Calculated properties

r²SCAN on rescaled PBEsol geometries run on cobalt (space group Fm-3m), freestanding [111]-oriented nanowire, 0.56 nm in diameter,, 14 atoms per repeat (remark: a lower magnetic state may have been missed) finished: largest atomic magnetic moment = 2.11 μB, lowest atomic magnetic moment (negative if opposed to the largest) = 1.87 μB, net sum of the atomic magnetic moments (per 14-atom cell) = 27.80 μB
r²SCAN+rVV10 run on In₂O₃ bulk (space group Ia-3), etch reaction 1/2 In2O3(s) + 3 HCl(g) + 2 NH3(g) → InCl3(NH3)2(g) + 1.5 H2O(g) finished: overall reaction energy per atom removed = -2.41 eV
CCSD(T)//ωB97X-D3(BJ) run on gaseous AlH2(NMe2), name: (dimethylamido)dihydridoaluminium (remark: not checked against measurements; the ion is at best metastable) finished: adiabatic electron affinity = -0.04 eV, anion vertical detachment energy = 0.57 eV
r²SCAN+rVV10 run on polar orthorhombic (Pca21) HfO2 with Ti on 12.5% of the cation sites, (111) film at -2% biaxial strain, one quasi-random Hf28Ti4O64 cell finished: volume per cation site = 31.73 Å³, mean polar displacement of the anions from their fluorite sites = 0.303 Å, mean in-plane stress (positive if tensile) = -8.8 GPa
HSE06 on r²SCAN geometries run on amorphous 5:1:3 indium-gallium-zinc oxide, O atom (bonded to 1 In and 3 Zn at 2.01 to 2.14 Å), defect-free, quenched sample 2 (remark: such values missed their lab check; a learned potential made the glass) finished: quadrupole coupling C_Q of ¹⁷O = 2.71 MHz
HSE06 on r²SCAN+rVV10 geometries run on freestanding (001)-oriented Hf₀.₅Zr₀.₅O₂ thin film 6 cation layers thick, cut from the ferroelectric orthorhombic Pca2_1 phase, polar axis c, Hf and Zr in alternate planes, at -1.5% biaxial strain, with 1 × (OH⁻ added on the positive face and H⁺ added on the negative face) per 26 Å² cell (remark: not checked against measurements; sensitive to the arrangement of H; the k-mesh can miss a band edge) finished: electron affinity (from the bulk band edge, polarization's positive face) = 1.79 eV, electron affinity (from the bulk band edge, polarization's negative face) = 2.18 eV
CCSD(T)//PBE0-D3(BJ) run on gas-phase reaction ZnCl(NEt2) → ZnCl(NHEt) + C2H4 (remark: not checked against measurements) finished: activation enthalpy at 298 K (one step) = 272.8 kJ/mol
rev-vdW-DF2 run on Si-terminated tetragonal MoSi₂(112) surface with one Si atom at 4.4 Å depth replaced by Ga (remark: this method missed its lab check on pure metals) finished: substitution energy (Ga taken from gaseous GaH3 minus 3/2 H2, Si returned to solid Si) = -0.88 eV
HSE06 + one-dimensional multiphonon theory run on wurtzite gallium nitride, Sr(Ga), net spin 2 μB at charge +1 and 1 μB at charge 0 (remark: the carrier changes its orbital on the way; such values missed their lab check badly, and real capture can be far faster) finished: direct multiphonon capture cross-section at 300 K (hole capture at charge 0) = 1.6e-15 cm², direct multiphonon capture cross-section at 150 K (hole capture at charge 0) = 1.7e-15 cm², direct multiphonon capture cross-section at 450 K (hole capture at charge 0) = 1.5e-15 cm², direct multiphonon capture coefficient at 300 K (hole capture at charge 0) = 1.6e-08 cm³/s, activation energy of the capture cross-section near 300 K (hole capture at charge 0) = 0.00 eV
RPBE//rev-vdW-DF2 run on the reaction CH2CCH2* + O* → CH2CCH* + OH* on Ru(0001) finished: activation barrier from the separately adsorbed reactants = 1.44 eV
r²SCAN molecular dynamics run on β-Si3N4(10-10) with 4.5 NH2 and 4.5 NH per nm², recoil ejection of Si(NH2) from the surface, kick along the outward normal to the group Si(NH2) as a whole, which has 3 Si-N bonds to the surface and whose Si lies 2.23 Å below the highest atom, 1.32 nm² cell at 0 K (remark: not checked against measurements) finished: outward kinetic energy left to the Si(NH2) once it has escaped (estimated after a recoil of 18.95 eV) = 1.87 eV
HSE06//r²SCAN+rVV10 run on AlN(10-10), with one OH on each top Al and one H on each top N, after adsorbing 2.2 HF per nm², reaction HF(g) → HF(surface, split or whole), 0.93 nm² cell (remark: not checked against measurements; a rebuilt layer, which a real surface needn't reach; the starting surface has a lower form) finished: mean reaction energy (from zero up to this coverage) = -1.87 eV, mean reaction energy (from 1.1 per nm² up to this coverage) = -1.54 eV
r²SCAN+rVV10 run on β-ZrF4(-111), reaction Zr(acac)2* + F* + Hacac(g) → Zr(acac)3* + HF(g) at a top Zr atom (originally bonded to 6 F), 1.80 nm² cell (remark: not checked against measurements) finished: reaction energy of the ligand's uptake = 0.08 eV
r²SCAN+rVV10 run on HCl adsorbed on freestanding monolayer h-BN, coverage 0.74 per nm², intact finished: net Bader charge on the adsorbate = -0.04 e, vacuum level shift on adsorption = 0.41 eV
r²SCAN + T-matrix and Boltzmann transport run on zinc-blende boron phosphide, Hf(B), charge +1, Hf relaxed off the site, no free-carrier scattering, 1e20 defects/cm³ (remark: this method missed its lab check on dopants that give free carriers) finished: mean phonon-defect scattering rate from the mass change alone (1.5 THz) = 1.4 ns⁻¹, mean phonon-defect scattering rate from the mass change alone (2 THz) = 6.1 ns⁻¹, mean phonon-defect scattering rate from the mass change alone (3 THz) = 130 ns⁻¹, mean phonon-defect scattering rate from the mass change alone (4 THz) = 710 ns⁻¹, mean phonon-defect scattering rate from the mass change alone (6 THz) = 80 ns⁻¹, mean phonon-defect scattering rate from the mass change alone (8 THz) = 70 ns⁻¹
rev-vdW-DF2 run on HCHO* dissociation to CH₂* and O* on the Mo/N termination of β-Mo₂N(001) (remark: not checked against measurements) finished: reaction energy (each species adsorbed separately) = -0.47 eV